At the HISS level, Al2AsSb [Pmc21] shows a calculated band gap of 1.82 eV.
According to hybrid DFT (HSE06), a (11-20)-oriented surface of TiCuAl [P-6m2, no. 187] (10.5 Å thick) has a calculated band gap of 0.00 eV.